First-principles data

gaseous Ir(MeCp)(C2H4), name: (ethylene)(methylcyclopentadienyl)iridium; binary-encounter-Bethe (BEB) theory on G0W0 levels//ωB97X-D3(BJ) (remark: not checked against measurements); total electron-impact ionization cross section at 50 eV 28.7 Å²; total electron-impact ionization cross section at 70 eV 29.7 Å²; total electron-impact ionization cross section at 100 eV 28.5 Å²; total electron-impact ionization cross section at 200 eV 22.3 Å²; total electron-impact ionization cross section at 500 eV 12.9 Å²; total electron-impact ionization cross section at 1000 eV 7.81 Å²
alpha-Al2O3, (C_Al + F_O) complex, charge +3, spin 1/2, about C1 symmetry; r²SCAN on HSE06 geometries; net spin on all the Al atoms -0.02 electrons; net spin on all the C atoms 0.00 electrons; net spin on all the F atoms 0.00 electrons; net spin on all the O atoms 1.02 electrons
CF3C(O)2CHC(CF3)O adsorbed on Rh(100); rev-vdW-DF2; shortest bond from adsorbate O to surface Rh 1.99 Å; shortest bond from adsorbate C to surface Rh 2.08 Å; longest O-C bond length within the adsorbate 1.44 Å; longest C-C bond length within the adsorbate 1.57 Å; longest C-F bond length within the adsorbate 1.35 Å
SiO2 on 4H-SiC(1-100), O atom (bonded to 1 C at 1.18 Å; bonded to the added C; 2.0 Å into the amorphous SiO2 from the interface) at interstitial C (charge -1; spin moment 1 μB; 1.1 Å into the amorphous SiO2 from the interface) in a stack; PBEsol ΔSCF on HSE06 geometries (remark: atoms' shifts narrowly missed their lab check; one small model of the interface; includes a wider rearrangement of the stack; atoms move off their sites); initial-state part of the O 1s shift (relative to the mean line inside the amorphous SiO2 without the defect) 0.40 eV; final-state (screening) part of the O 1s shift (relative to the mean line inside the amorphous SiO2 without the defect) -1.19 eV
alpha-quartz SiO2, (Mg_Si + Sn_Si) complex, charge -1, spin 1/2, about C1 symmetry, nucleus: Si with 4 O at 1.60 to 1.62 Å, 4.62 Å from the atom with the most spin; r²SCAN on HSE06 geometries (remark: HSE06, which gave the structure, may spread the hole too far; the isotropic part lacks core polarization); isotropic ²⁹Si hyperfine coupling a 1.05 MHz; axial ²⁹Si hyperfine coupling b (A∥ = a + 2b) -0.07 MHz
a-HfO2-coated a-In3GaZn2O8, Zn atom (bonded to 1 H at 1.79 Å and 3 O at 1.90 to 1.98 Å; bonded to the added H; 1.4 Å into the amorphous In3GaZn2O8 from the interface) at an O vacancy with added 2 H (charge +2; 0.4 Å into the amorphous In3GaZn2O8 from the interface) in a stack; HSE06 ΔSCF (remark: atoms' shifts narrowly missed their lab check; one small model of the interface); core-level Zn 2p binding-energy shift (relative to the same atom without the defect) 1.08 eV
reactant complex of the gas-phase ligand exchange Ni(EtCp)2 + AlCl3 → Ni(EtCp)Cl + Al(EtCp)Cl2, triplet; ωB97M-V//ωB97X-D3(BJ) (remark: not checked against measurements); enthalpy at 298 K relative to the separated reactants -89.8 kJ/mol
one nickel atom adsorbed on a 1T-phase SnS2 monolayer; rev-vdW-DF2 (remark: the same calculation in r2SCAN+rVV10 missed its lab check on metal adatoms; the program warned about an electronic state); adsorption energy from the free atom (negative if bound) -4.653 eV
rutile (TiO2), Ni_Ti center, charge +1, spin 1/2, about C1 symmetry, nucleus: Ti with 6 O at 1.80 to 2.19 Å, 2.19 Å from the atom with the most spin; r²SCAN on HSE06 geometries (remark: this charge is never the stable one; the ground state is unsure); net spin on the atom (in its Voronoi cell) -0.016 electrons
planar-constrained hexagonal h-GaN with 4.17% of the cations replaced by Sr and 4.17% by Hf, stress-free, one quasi-random Ga44Sr2Hf2N48 cell; r2SCAN (remark: not checked against measurements); lattice constant a 3.358 Å; lattice constant c 4.772 Å
ferroelectric orthorhombic HfO2, (F_O + Ti_Hf) complex, charge +2, spin 1/2, on the O site with 3 Hf at a mean 2.10 Å, about C1 symmetry, nucleus: Hf with 7 O at 2.02 to 2.33 Å, 2.33 Å from the atom with the most spin; r²SCAN on HSE06 geometries (remark: hardly checked against measurements for such a metal; the electron may be partly the host's own; the isotropic part lacks core polarization); isotropic ¹⁷⁷Hf hyperfine coupling a -7.49 MHz; axial ¹⁷⁷Hf hyperfine coupling b (A∥ = a + 2b) 0.36 MHz
pristine Ni(111), ordered monolayer of the sulfonic acid C8H18O3S (R-SO3H → RSO3* + ½ H2, R = octyl), 3.21 molecules per nm², 1 per cell; optB88-vdW on rev-vdW-DF2 geometries (remark: not checked against measurements; uncertain by about 0.2 μB); change in the ferromagnetic slab's spin moment on coating 0.2 μB per molecule
wurtzite GaN (P63mc), As on N's site next to interstitial F, charge 0, spin 1/2, about Cs symmetry, nucleus: Ga with 3 N at 1.93 to 1.95 Å, 1 F at 2.15 Å and 1 As at 2.40 Å, 2.4 Å from the atom with the most spin; PBEsol on HSE06 geometries (remark: this charge is never the stable one); quadrupole coupling eQVzz/h of ⁶⁹Ga 35.2 MHz; net spin on the atom (in its Voronoi cell) 0.046 electrons
gaseous TiHCl3, name: trichlorohydridotitanium; G0W0@ωB97X-D3(BJ)//ωB97X-D3(BJ) (remark: not checked against measurements); binding energy of occupied level 1 (counted from the highest, with levels of like energy grouped) 12.1 eV; binding energy of occupied level 2 (counted from the highest, with levels of like energy grouped) 12.1 eV; binding energy of occupied level 3 (counted from the highest, with levels of like energy grouped) 12.6 eV; binding energy of occupied level 4 (counted from the highest, with levels of like energy grouped) 12.8 eV; binding energy of occupied level 5 (counted from the highest, with levels of like energy grouped) 13.1 eV; binding energy of occupied level 6 (counted from the highest, with levels of like energy grouped) 13.6 eV
rutile tin dioxide (#136), Re-on-Sn substitution, charge +2, spin 1/2, about D2h symmetry, nucleus: O with 3 Sn at 2.06 to 2.07 Å, 3.61 Å from the atom with the most spin, mean of 4 alike; HSE06; principal ¹⁷O hyperfine value (smallest in size) -0.45 MHz; principal ¹⁷O hyperfine value (middle in size) -0.91 MHz; principal ¹⁷O hyperfine value (largest in size) -1.57 MHz; core-polarization part of the isotropic ¹⁷O hyperfine coupling 0.04 MHz
InGaZnO4 (P2/m), Co_Ga center, Ga and Zn ordered in rows, charge -1, spin 3/2, about Cs symmetry, nucleus: O with 1 Ga at 1.85 Å, 2 Zn at 1.96 Å and 1 Co at 2.26 Å, 2.26 Å from the atom with the most spin; PBEsol on HSE06 geometries; isotropic ¹⁷O hyperfine coupling a -8.79 MHz; axial ¹⁷O hyperfine coupling b (A∥ = a + 2b) -3.28 MHz; quadrupole coupling eQVzz/h of ¹⁷O 3.15 MHz; net spin on the atom (in its Voronoi cell) 0.048 electrons
cubic Sc2O3, (Zr_Sc + Zr_Sc) complex, charge 0, on the Sc site with 6 O at 2.08 to 2.16 Å; r2SCAN (remark: such values missed their lab check, which had only other elements); initial-state Sc 2p binding-energy shift from the perfect crystal (one atom 2.8 Å from the defect's centre) 0.11 eV; initial-state Sc 2p binding-energy shift from the perfect crystal (one atom 3.0 Å from the defect's centre) -0.43 eV; initial-state Sc 2p binding-energy shift from the perfect crystal (one atom 3.7 Å from the defect's centre) 0.04 eV; initial-state Sc 2p binding-energy shift from the perfect crystal (one atom 4.5 Å from the defect's centre) -0.13 eV; initial-state Sc 2p binding-energy shift from the perfect crystal (one atom 4.8 Å from the defect's centre) -0.20 eV
sp²-hybridized amorphous BN, reaction B-N + H2S → B-SH + H-N of one molecule with one B-N bond, at one 1.42 Å bond picked as typical, with the attacked B bonded to 3 N, and the leaving N to 3 B at angles of 102° and 115° to the bond, in the product; r²SCAN+rVV10 (remark: the glass is a bond-switching model; the attacked bond doesn't fully break); distance from the attacked B to the leaving N 1.56 Å; distance from the attacked B to the molecule's S 2.00 Å; distance from the molecule's S to the transferred H 2.61 Å; distance from the leaving N to the transferred H 1.03 Å
amorphous GaZnO_x (Ga/Zn = 2/1), Ga atom (bonded to 5 O at 1.89 to 1.96 Å), defect-free, quenched sample 6; LAK on r²SCAN geometries (remark: such values missed their lab check; a learned potential made the glass); quadrupole coupling C_Q of ⁷¹Ga -8.0 MHz
polar Pca2_1 ZrO2(001) slab between the (110) faces of two tungsten electrodes shorted together, 8 cation planes thick, bcc W strained to fit the film, abrupt single-domain model, polarization counted from cubic fluorite, with 1/2 O removed and 1/2 F added for each outermost cation at its top interface, at the top electrode; PBEsol on r²SCAN+rVV10 geometries (remark: the same calculation in r2SCAN+rVV10 missed its lab check; includes any change in the interface's bonding); change in the electron barrier on polarization switching (pointing away from the electrode minus toward it) -0.13 eV
pristine Mo(110), C atom (bonded to 2 H, and to 3 Mo of the surface) of intact adsorbed CH2, coverage 0.89 per nm²; RPBE ΔSCF on r²SCAN+rVV10 geometries (remark: not checked against measurements); core-level C 1s binding-energy shift (relative to C bonded to 4 H in gaseous CH4, after adding the adsorbate-free surface's work function) -2.94 eV
non-crystalline In–Ga–Zn oxide with [In]:[Ga]:[Zn] = 2:1:3, In atom (bonded to 5 O; to 6 O without the defect; 2.36 Å from the defect) at an O vacancy (charge +2; the missing O was bonded to 1 In, 1 Ga and 2 Zn; nearest metals Zn at 2.1 Å, Zn at 2.3 Å, In at 2.4 Å, Ga at 2.4 Å and Zn at 3.3 Å); HSE06 on r²SCAN geometries (remark: such values missed their lab check, which had only other elements; a learned potential made the glass); quadrupole coupling C_Q of ¹¹⁵In 238 MHz
Ti2AlN (P63/mmc), mode I cleavage on (0001), MAX-phase structure, cut between atomic planes 2.24 Å apart, with Ti outermost on one side and Al on the other; r2SCAN; density of broken bonds 39.1 per nm²; longitudinal elastic stiffness along the plane's normal 312 GPa
a free-standing (010) film of 6 cation layers cut from polar orthorhombic (Pca21) HfO2, polar axis c, 2×1 cell, bare, doped with 2 Al for Hf and 1 O vacancy per 53 Å² cell, dopants in the second cation layer at the face with the higher vacuum level before doping; LDA on r²SCAN+rVV10 geometries (remark: not checked against measurements); solution energy (taking up corundum and giving off monoclinic HfO2) 0.650 eV per Al; change on doping in the vacuum-level step (face with the higher vacuum level before doping minus face with the lower vacuum level before doping) -0.38 eV
monoclinic ZrO2, Ba_Zr center, net spin 1 μB at charge +1 and 0 μB at charge 0; HISS (remark: the same atoms are lower as another defect); mass-weighted displacement ΔQ between the charge states (+1/0) 2.53 amu^½ Å; largest displacement of an atom between the charge states (+1/0) 0.32 Å
β-Si3N4(0001) with NH2 at 6.0 × 10¹⁴ cm⁻² and NH at 6.0 × 10¹⁴ cm⁻², reaction N-H* + LaCp3 → N-La(C5H5)2* + CpH (first ligand exchange), 1.50 nm² cell; RPBE//r²SCAN+rVV10 (remark: not checked against measurements); adsorption energy before reaction (negative if bound) 0.51 eV; reaction energy (from the separated reactants to the separated products) 1.54 eV; reaction energy (from the separated reactants to the separated products, at the best site found) 1.11 eV; reaction energy (from the separated reactants to the adsorbed products, before desorption) 1.99 eV; desorption energy of the gaseous product -0.46 eV
EtOH adsorbed on amorphous Ta2O5 with 4.7 OH per nm², coverage 0.79 per nm², intact; r²SCAN+rVV10 (remark: one small patch, and a learned potential made the glass; the surface is metastable, as it has a lower form); shortest bond from adsorbate O to surface Ta 2.25 Å; largest change in C-O bond length on adsorption 0.032 Å; largest change in C-H bond length on adsorption -0.012 Å; largest change in O-H bond length on adsorption 0.011 Å
Pca2_1 HfO2 (111) slab in vacuum (6 cation layers), polar axis c, with 1 × (OH⁻ added on the positive face and H⁺ added on the negative face), doped with 2 Y for Hf and 1 O vacancy per 45 Å² cell, dopants in the outermost cation layer at the polarization's positive face; r²SCAN+rVV10 (remark: not checked against measurements; includes a lasting rearrangement of the host; sensitive to the arrangement of H; the k-mesh can miss a band edge); ionisation energy (polarization's positive face) 5.94 eV; ionisation energy (polarization's negative face) 6.30 eV; electron affinity (polarization's positive face) 1.19 eV; electron affinity (polarization's negative face) 1.56 eV; computed band gap (counting any surface states) 4.74 eV
cubic GaAs, (B_Ga + Ga_As) complex, charge -1, spin 1/2, about Cs symmetry, nucleus: Ga with 3 As at 2.46 to 2.52 Å and 1 Ga at 2.52 Å, 2.52 Å from the atom with the most spin, mean of 2 alike; DD-PBE0 on HSE06 geometries; net spin on the atom (in its Voronoi cell) 0.134 electrons
ordered Hf0.5Zr0.5O2 (Pc), (Al_Zr + H_i) complex, net spin 1 μB at charge -1 and 0 μB at charge -2, in a metastable form at charge -2; HISS (remark: one charge is never the lowest (negative U); such barriers missed their lab check, and real ones can be far lower); classical capture barrier from the configuration-coordinate curves (electron capture at charge -1) 0.21 eV
the aqueous cleavage of the Si-Ge bond of Si(GeH3)(OH)2-GeH3 (a cluster model of SiGe) by OH⁻, no further explicit waters, etchant at 1 mol/L, associative path; DLPNO-CCSD(T)/CBS//B3LYP-D4 plus ωB97M-V/SMD solvation (remark: this method missed its lab check; in ωB97M-V/SMD it lies below a neighboring minimum, so is no barrier from that side; with so few waters the separated reactants lie too high, so the etchant seems too reactive); Gibbs energy of the second transition state relative to the separated reactants (Si-Ge breaks, 25 °C) -54.7 kJ/mol
MgO (Fm-3m), (Ga_Mg + Ti_Mg) complex, charge 0, spin 1/2, about C2v symmetry, nucleus: O with 5 Mg at 2.01 to 2.16 Å and 1 Ga at 2.24 Å, 3.5 Å from the atom with the most spin, mean of 2 alike; r²SCAN on HSE06 geometries (remark: this charge is never the stable one); quadrupole coupling eQVzz/h of ¹⁷O 0.64 MHz; net spin on the atom (in its Voronoi cell) -0.005 electrons